First-principles data

Crystal  System  Functional  Remark  log10 of the barrier-crossing rate in s⁻¹ per vacant site from the gas phase at 100 °C and 1 Torr  log10 of the barrier-crossing rate in s⁻¹ per vacant site from the gas phase at 200 °C and 1 Torr  log10 of the barrier-crossing rate in s⁻¹ per vacant site from the gas phase at 300 °C and 1 Torr  log10 of the barrier-crossing rate in s⁻¹ per vacant site from the gas phase at 400 °C and 1 Torr  log10 of the rate constant (s⁻¹) for reaction from the adsorbed state at 100 °C  log10 of the rate constant (s⁻¹) for reaction from the adsorbed state at 200 °C
a-SiO2 slab with a surface OH concentration of 4.1 per nm²  reaction (O)2Si(OEt)2* + H2O → (O)2Si(OH)(OEt)* + EtOH (co-reactant's ligand exchange; following O-H* + Si(OEt)4 → O-Si(OEt)3* + EtOH and then O-H* + O-Si(OEt)3* → (O)2Si(OEt)2* + EtOH; the grafted Si is bonded to two O of the surface), in-plane supercell area of 1.45 nm²  transition-state theory on HSE06-D3(BJ)//r²SCAN+rVV10  r2SCAN+rVV10 missed its lab check on barriers; one patch of a glass that a learned potential made  -9.8  -7.6  -6.2  -5.2  -5.3  -2.1